When the band of the bend of OH bonded to Si (mixed with the Si-O stretch of OH bonded to Si; the lower in wavenumber of 2 such; one mode per cell) at the reacting site after the step O-H* + SiMe3(NMe2) → O-SiMe2(NMe2)* + CH4 on amorphous SiO$_2$ surface with 4.1 OH groups per nm² (1.5 nm² cell) is calculated with r2SCAN+rVV10 (remark: such values missed their lab check in r2SCAN+rVV10; one small patch, and a learned potential made the glass; noisy force constants; the product may have lower forms), the harmonic frequency ω is 1066 cm^-1.